Calculated properties

r²SCAN run on L12 titanium trialuminide, Ir_Al defect, 1/24 substitution finished: near-Fermi-level density of states (DOS, window half-width ≈ 0.4 eV) = 0.438 states/eV per atom
HSE run on Ca2MgPd4Sb3 in P-4m2, #115, neutral Ca_Sb defect (5-fold site), supercell size: 30 atoms finished: near-Fermi-level density of states (DOS, window half-width ≈ 0.4 eV) = 0.314 states/eV per atom
PET-OMat-S (machine-learned potential) run on Ru5Rh in C2/m, #12 finished: ΔEf = -0.01 eV per atom
HISS run on Ta3W5 in P4/mmm, #123, (110) slab, thickness t = 6.8 Å (remark: doubtful: it includes the strain energy of another functional's geometry) finished: specific surface energy = 3.76 J/m2
EAM (force field) run on TiTaAl in P6_3/mmc, #194 (remark: without LO-TO splitting) finished: ω_max(Γ) = 291 1/cm
vdW-DF3-opt2 run on Ag2GeSSe2 in Cmc2_1, #36, (100) slab, thickness t = 6.1 Å finished: calculated energy gap = 1.09 eV
GGA-PBEsol run on FePd6In in P4/mmm, #123, Zn_In defect, 1/4 substitution finished: near-Fermi-level density of states (DOS, window half-width ≈ 0.4 eV) = 0.810 states/eV per atom, spin polarization near the Fermi level = -13.90 %, total magnetization of the cell = 16.79 μB, maximum spin magnetic moment on a single atom = 3.283 μB
HSE run on In3Ga2As2Sb3 in I-4m2 (remark: doubtful: the gap is so narrow that the bands may be inverted) finished: direction-averaged hole mass mh (harmonic mean) = 0.041 m_0